[r2SCAN on HSE06 geometries] h-boron nitride (P63/mmc), magnesium-for-boron substitution complexed with a silicon-for-boron substitution (Mg(B)–Si(B)), q = +1, S = 1/2, approximately C1 symmetry, experimental lattice: total boron spin population = 0.01 electrons, total magnesium spin population = 0.00 electrons, total nitrogen spin population = 0.98 electrons, total silicon spin population = 0.01 electrons